1. amorphous HfO2 with 6.7×10¹⁴ OH/cm², reaction [C4H9S]* + Y(MeCp)3 → MeCp* + [C4H9S]Y(MeCp)2 (Y(MeCp)3 = tris(methylcyclopentadienyl)yttrium) at a full inhibitor layer of butanethiol (bound by BuSH + OH* → C4H9S* + H2O; 3.3 per nm²), A = 1.19 nm² per cell: r2SCAN+rVV10 (remark: not checked against measurements; from a constrained structure, not a true saddle; one patch of a glass that a learned potential made) transition-state energy (relative to the separated reactants) 0.36 eV
2. bare ruthenium(0001), reaction CCTBA → C12H9Co2O6* + H* (by C-H scission; CCTBA = dicobalt hexacarbonyl tert-butylacetylene) at a full inhibitor layer of (dimethylamino)trimethylsilane (bound by SiMe3(NMe2) → SiC5H14N* + ½ H2; 1.9 per nm²), less one molecule per cell,, A = 1.57 nm² per cell: optB88-vdW//r2SCAN+rVV10 (remark: not checked against measurements; an unconfirmed saddle) transition-state energy (relative to the separated reactants) -6.04 eV, activation barrier (from the adsorbed state) 0.18 eV, shift of the transition-state energy by the inhibitor (inhibited less uninhibited surface, each at its best site) -0.46 eV
3. bare copper(111), reaction Ru(chd)(CO)3 → Ru(chd)(CO)2* + CO* (Ru(chd)(CO)3 = tricarbonyl(1,3-cyclohexadiene)ruthenium) at a full inhibitor layer of butanethiol (bound by BuSH → C4H9S* + ½ H2; 6.1 per nm²), less one molecule per cell,, A = 1.48 nm² per cell: r2SCAN+rVV10 (remark: not checked against measurements) transition-state energy (relative to the separated reactants) 1.84 eV, activation barrier (from the adsorbed state) 2.44 eV, shift of the transition-state energy by the inhibitor (inhibited less uninhibited surface, each at its best site) 2.89 eV, reaction energy (from the separated reactants to the adsorbed products) 1.78 eV
4. bare tungsten(110), reaction [C4H9S]* + Mo(NMe2)4 → NMe2* + [C4H9S]Mo(NMe2)3 (Mo(NMe2)4 = tetrakis(dimethylamido)molybdenum) at a full inhibitor layer of butanethiol (bound by BuSH → C4H9S* + ½ H2; 6.1 per nm²), A = 1.48 nm² per cell: rev-vdW-DF2//r2SCAN+rVV10 (remark: not checked against measurements; a structure isn't fully relaxed; an inhibitor lifts off the surface, over an unknown barrier; from a constrained structure, not a true saddle; its electronic state is in doubt) transition-state energy (relative to the separated reactants) 7.91 eV, activation barrier (from the adsorbed state) 8.29 eV
5. amorphous SiO2 with 4.1×10¹⁴ OH/cm², reaction O-H* + TiBr4 → O-TiBr3* + HBr at a full inhibitor layer of (dimethylamino)trimethylsilane (bound by SiMe3(NMe2) + H* → SiC3H9* + C2H7N; 2.8 per nm²), A = 1.45 nm² per cell: HSE06-D3(BJ)//r2SCAN+rVV10 (remark: not checked against measurements; one patch of a glass that a learned potential made; the slab has a lower form) transition-state energy (relative to the separated reactants) 1.53 eV, activation barrier (from the adsorbed state) 2.21 eV, shift of the transition-state energy by the inhibitor (inhibited less uninhibited surface, each at its best site) 1.87 eV, reaction energy (from the separated reactants to the adsorbed products) 0.47 eV, reaction energy (from the separated reactants to the separated products) 0.79 eV
6. bare (100) face of TiN, reaction [C6H6O3P]* + Ru(tmm)(CO)3 → [C6H6O3P]Ru(tmm)(CO)2* + CO (Ru(tmm)(CO)3 = tricarbonyl(trimethylenemethane)ruthenium) at a full inhibitor layer of phenylphosphonic acid (bound by PhPO3H2 → PC6H6O3* + ½ H2; 4.5 per nm²), A = 1.78 nm² per cell: optB88-vdW//r2SCAN+rVV10 (remark: not checked against measurements; from a constrained structure, not a true saddle) transition-state energy (relative to the separated reactants) 5.13 eV